Task: estimate the rev-vdW-DF2 result for the reaction Hf(CH2)* → Hf* + CH2* on Hf/N-terminated HfN(100) (remark: the program warned about an electronic state).
Answer: TS Hf···C distance (bond cleavage) 4.89 Å, transition-state imaginary-mode wavenumber with immobile slab atoms, sign dropped 85 cm⁻¹, Bader charge on the adsorbate in the transition state (net) -0.63 e and ZPE correction to Ea,fwd 0.01 eV